According to HSE06+D3, a 2D sheet of BiCO3 [R-3m] (layer count 1) has a calculated smallest direct gap of 3.361 eV. At the LDA level, ordered Pd4Se0.5S0.5 [P-4] shows a density of states within about 0.4 eV of the Fermi level of 0.619 states/eV per atom. According to PET-MAD-S 1.6 (machine-learned potential), the (11-20) facet of NSnTi2 [R3m] (thickness t = 6.1 Å) has a surface energy of 1.83 J/m2. At the GGA-PBEsol level, the (010) facet of Ag3AuLa3 [Imm2] (thickness t = 9.4 Å) shows a density of states within about 0.2 eV of the Fermi level of 1.102 states/eV per atom. According to r2SCAN+D3(BJ), a 2D sheet of ditin trioxide [C2/m] (layer count 1) has a mean distance to the nearest neighbour of 2.070 Å, a height between the outermost atoms of 4.948 Å, a lattice constant a of 3.219 Å and a lattice constant b of 14.85 Å. According to LDA, the (010) facet of AgPt [Pmmn] (thickness t = 9.4 Å) (remark: doubtful: it includes the strain energy of another functional's geometry) has a surface energy of 1.57 J/m2. At the HSE level, the (101) facet of PtY5Zn4 [P4/mmm] (thickness t = 3.5 Å) shows a density of states within about 0.2 eV of the Fermi level of 0.911 states/eV per atom. At the r²SCAN level, Sr2Zr3O8 [C2/m] shows a formation energy of -3.57 eV/atom. According to r2SCAN+rVV10, carborundum [Imm2] has a density of states within about 0.4 eV of the Fermi level of 0.196 states/eV per atom. According to r²SCAN, AgAu9In2 [P4/mmm] has a lattice constant a of 4.205 Å and a lattice constant c of 12.26 Å. According to HSE, Y substituting for Sc in ScGeSe [P4/nmm] (12.5% Y) (remark: doubtful) has a density of states within about 0.4 eV of the Fermi level of 0.237 states/eV per atom. At the GGA-PBEsol level, CaPdSr3 [Fmm2] shows a density of states within about 0.4 eV of the Fermi level of 0.721 states/eV per atom. At the GGA-PBEsol level, a film, in (101) orientation, of CaLa2O2 (approximately 12 Å thick, indexed in the ordered unit cell, with Nd on the outermost La sites) shows a density of states within about 0.2 eV of the Fermi level of 1.393 states/eV per atom, a spin polarisation near the Fermi level of 44.42 % and a largest spin moment on one atom of 3.133 μB. At the GGA-PBEsol level, Ga3PdSc2 [P63/mmc] shows a density of states within about 0.4 eV of the Fermi level of 0.784 states/eV per atom. At the rev-vdW-DF2 level, a 2D sheet of ordered MoS0.5Te1.5 [Pmn21] (2L) (remark: doubtful) shows an electron affinity of 3.87 eV. At the r2SCAN+D3(BJ)-ATM level, the (11-20) facet of F2TlV [R-3m] (thickness t = 8.2 Å) shows a net magnetic moment of 0.76 μB/atom.